Task: estimate the PBEsol result for Ag2SnBr6 [Fm-3m].
Answer: crystal density 5.236 g cm⁻³, avg. NN distance rNN 2.798 angstrom, lattice parameter along the a axis 10.11 angstrom and Ag-site bond length averaged over the 12 nearest neighbours 3.574 angstrom

Task: estimate the PBE result for MgCd2O3 [P3m1].
Answer: crystal density 5.385 g cm⁻³, avg. NN distance rNN 2.102 angstrom, lattice parameter along the a axis 3.481 angstrom, c 8.732 angstrom and Cd-site bond length averaged over the 4 nearest neighbours 2.202 angstrom